Computed values

| Compound | System | Method | Remark | Reaction barrier referenced to the separately adsorbed reactants [eV] |
|---|---|---|---|---|
| reaction of adsorbed SiH4 with adsorbed F to give adsorbed SiH3 and adsorbed HF on Mo(110) pre-covered with 10.7 F atoms per nm² | supercell area of 1.12 nm² | RPBE//rev-vdW-DF2 | the layer rearranges into a higher form than its reference, and a lower one may exist; an adsorbed state may be short-lived; it may split as it lands; the layer has a lower arrangement that the search missed; the barrier may be too high, as the path starts above the reactants' lowest state; only an estimate, as no saddle converged | 1.71 |
| conversion of adsorbed CH3NC(CH3)O and adsorbed oxygen into adsorbed CH3C(O)NCH2 and adsorbed OH on Rh(111) | - | r²SCAN+rVV10//rev-vdW-DF2 | the same calculation in rev-vdW-DF2 missed its lab check; the slab's lower magnetic state isn't used | 1.40 |
| the reaction RuCl2* + H* → RuCl* + HCl* on Ru(0001) | - | optB88-vdW//rev-vdW-DF2 | the same calculation in rev-vdW-DF2 missed its lab check; only an estimate, as no saddle converged | 1.73 |